DFT results

crystal & symmetry & method & result \\
\hline
InPd₂Ba₈ & No. 12 & DFT-r2SCAN & electrons per atom (filled shells, In 5p) 3.4; band centre from the Fermi level (filled shells, In 5p) -0.79 eV \\
GaInSe₃ & No. 12 & r2SCAN+rVV10 & electrons per atom (filled shells, In 5s) 1.0; band centre from the valence band top (filled shells, In 5s) -6.17 eV; electrons per atom (filled shells, In 5p) 1.5; electrons per atom (filled shells, Ga 4s) 1.0; band centre from the valence band top (filled shells, Ga 4s) -7.13 eV; electrons per atom (filled shells, Ga 4p) 1.7 \\
ULa₂Rb₃Te₆ & No. 12 & r2SCAN+rVV10 & electrons per atom (filled shells, Rb 4p) 6.0; band centre from the valence band top (filled shells, Rb 4p) -12.09 eV; electrons per atom (filled shells, La 5d) 1.8; electrons per atom (filled shells, La 4f) 0.2; band centre from the valence band top (filled shells, La 4f) -2.05 eV; electrons per atom (filled shells, U 6d) 1.9 \\
K₂RbTe₃ & No. 63 & r2SCAN+rVV10 & electrons per atom (filled shells, Rb 4p) 6.0; band centre from the Fermi level (filled shells, Rb 4p) -11.53 eV; electrons per atom (filled shells, K 3p) 6.0; band centre from the Fermi level (filled shells, K 3p) -14.22 eV; electrons per atom (filled shells, Te 5s) 1.9; band centre from the Fermi level (filled shells, Te 5s) -10.29 eV \\
CrHf₂B₂ & No. 127 & DFT-r2SCAN & electrons per atom (filled shells, Hf 5d) 3.0; band centre from the Fermi level (filled shells, Hf 5d) -2.81 eV; electrons per atom (filled shells, Cr 3d) 5.0; band centre from the Fermi level (filled shells, Cr 3d) -2.04 eV; electrons per atom (filled shells, B 2p) 2.6; band centre from the Fermi level (filled shells, B 2p) -3.09 eV \\
C12H18F12FeN6Sb2 & R-3 & r2SCAN+rVV10 & electrons per atom (filled shells, C 2p) 2.7; band centre from the valence band top (filled shells, C 2p) -5.57 eV; electrons per atom (filled shells, N 2p) 3.6; band centre from the valence band top (filled shells, N 2p) -4.76 eV; electrons per atom (filled shells, H 1s) 0.6; band centre from the valence band top (filled shells, H 1s) -5.81 eV \\
SnZrSi₂O₇ & No. 5 & DFT-r2SCAN & electrons per atom (filled shells, Si 3p) 0.9; band centre from the valence band top (filled shells, Si 3p) -5.78 eV; electrons per atom (filled shells, O 2p) 5.1; band centre from the valence band top (filled shells, O 2p) -4.10 eV \\
SnIr₂La₂ & No. 15 & DFT-r2SCAN & electrons per atom (filled shells, Sn 5s) 1.3; band centre from the Fermi level (filled shells, Sn 5s) -7.98 eV; electrons per atom (filled shells, Sn 5p) 2.7; band centre from the Fermi level (filled shells, Sn 5p) -2.99 eV \\